Calculations on an N vacancy near the interface of Si$_{3}$N$_{4}$ on the polar faces of Al$_{0.25}$Ga$_{0.75}$N (interface 2: N-polar Al$_{0.25}$Ga$_{0.75}$N(000$\bar{1}$) against Si$_{3}$N$_{4}$, site 0.8 Å into Al$_{0.25}$Ga$_{0.75}$N with 3 Ga and 1 Si neighbours) with HSE (remark: one site in one model; one charge is only metastable; not converged with the cell's size; this method missed its lab check) yield a vertical charge transition level above the Al$_{0.25}$Ga$_{0.75}$N VBM (charge -2 → -3) of 4.85 eV, an energy gained by relaxing the defect in charge state -3 from the geometry of charge state -2 of 0.45 eV, a vertical charge transition level above the Al$_{0.25}$Ga$_{0.75}$N VBM (charge -3 → -2) of 3.72 eV, an energy gained by relaxing the defect in charge state -2 from the geometry of charge state -3 of 0.69 eV and a ΔQ (-2/-3) of 2.6 amu^½ Å.